{"compound": "clean (100) facet of the cubic polymorph of TaN (distorted structure)", "system": "surface Ta atom (bonded to 5 N, and to Ru of the adsorbate; level with the adsorbate-free surface's top heavy atom) beside intact adsorbed Ru(EtCp)2, surface coverage 0.65 nm⁻²", "method": "r2SCAN ΔSCF on r2SCAN+rVV10 geometries", "remark": "its lab check passed, but had no case like this; the thin slab distorts; the surface is metastable, as it has a lower form; a lower magnetic state wasn't used; partly dissociated, with a bond stretched by over 18%; the slab is probably too thin, so it may be 0.4 eV off; its calibration, in a metal, may not carry over; a bond of the surface opens", "core-level Ta 4f7/2 binding energy (from the Fermi level, calibrated to one measured line) [eV]": 23.95}